Calculated properties

Within sX-LDA, HI2Rb (I4/mcm) is found to have a V/N of 34.4 Å3/atom. Mo3Nb2W4 (P-3m1) was studied in r2SCAN, where its lattice constant a equals 4.508 Å, its lattice parameter c equals 8.289 Å, its theoretical density equals 13.76 g/cm³ and its mean nearest-neighbour distance equals 2.740 Å. CSn3 (Imm2) was studied in PBEsol, where its electronic density of states near the Fermi level (within about 0.2 eV) equals 0.257 states/eV per atom. Within optPBE-vdW, Al3BaCu (I4mm) is found to have an electronic density of states near the Fermi level (within about 0.2 eV) of 0.453 states/eV per atom. Within r2SCAN, CoScZnZr (P4mm) (shear strain of +1.5% between the [001] and [100] directions) is found to have a lowest zone-center optical phonon frequency (negative if imaginary) of 135.8 cm⁻¹. AsSbSr (P3m1) was studied in HSE06, where its electronic density of states near the Fermi level (within about 0.2 eV) equals 0.203 states/eV per atom. Within PBEsol, Al4GaN3O3 (Pmm2) is found to have a polycrystalline shear modulus in the Voigt-Reuss-Hill approximation of 60.94 GPa, an E_Hill of 156.9 GPa, a max. Γ phonon freq. (computed cell) of 996.5 cm⁻¹, an energy of mixing ΔE_mix (reference states: Al5N3O3 and Ga5N3O3, both in space group Pmm2) of -37.87 meV atom⁻¹, a Poisson's ratio (Hill) of 0.288 and a polycrystalline P-wave velocity of 7.652 km/s. Within PBEsol, AlF5K2 (P4/mmm) is found to have a calculated band gap of 6.57 eV.